DFT results

Within PBE+D3, LaGaO3 [Imma] (-0.75% uniaxial strain along [001]) is found to have a me* of 0.39 m0.
Within PET-OMat-S (machine-learned potential), TaVCN [P3m1] is found to have a B0 of 314 GPa.
Fe5Pt2Ni3 [P4/mmm] (+1% biaxial strain in the (001) plane) was studied in DFT-PBEsol, where its DOS near EF (about ±0.2 eV) equals 0.773 states/eV per atom, its degree of spin polarisation around EF equals -52.35 %, its max. atomic spin moment ms equals 2.758 μB, its energy difference ΔE with respect to the unstrained lattice equals 2.155 meV per atom and its average in-plane stress (σxx + σyy)/2 (tensile > 0) equals 2.790 GPa.
Within DFT-PBEsol, TlAlZr2O6 [Amm2] is found to have a density of 4.764 g/cm³, an average nearest-neighbor distance of 1.968 Å, a cell parameter a of 7.327 Å, a unit-cell parameter b of 5.723 Å, a unit-cell edge length c of 8.475 Å and an Al-site bond length averaged over the 5 nearest neighbours of 1.860 Å.
Within PET-OMat-S (machine-learned potential), PdNiGe2 [Pmn21] (-3.6% biaxial strain in the (001) plane, other dimensions held) is found to have an energy difference ΔE with respect to the unstrained lattice of 39.05 meV per atom and an average in-plane stress (σxx + σyy)/2 (tensile > 0) of -12.57 GPa.
TaGe [Fm-3m] (on the lattice of HfGe) was studied in DFT-PBE, where its polycrystalline Poisson's ratio ν (Hill average) equals 0.286, its longitudinal sound speed in the polycrystalline material equals 3.871 km s⁻¹, its transverse wave speed cT in a polycrystalline solid equals 2.118 km s⁻¹ and its θD from elastic constants equals 258.4 K.
Within DFT-PBEsol, PrB6 [Pm-3m] (remark: not the ground state) is found to have a magnetization M of 0.3 Bohr magnetons per atom.
Within PET-OMat-S (machine-learned potential), NaZnO4 [P2/m] (-0.75% uniaxial strain along [010]) is found to have a volume per atom of 11 Å³/atom.
Within DFT-PBEsol, CdZn2O3 [Imm2] (-0.75% biaxial strain in the (001) plane) is found to have a volume per atom of 13 Å³/atom.
Within DFT-PBEsol, Cd2PI [P3m1] (+3% uniaxial strain along [11-20], other dimensions held) is found to have a calculated Eg of 0.0 eV.
FeZnSSe [Cm] was studied in DFT-PBE (remark: doubtful), where its DOS near EF (about ±0.4 eV) equals 0.684 states/eV per atom.
Within DFT-PBE, Ag2Ni3Sn2 [C2/m] (+0.75% uniaxial strain along [010]) is found to have a calculated Eg of 0.0 eV.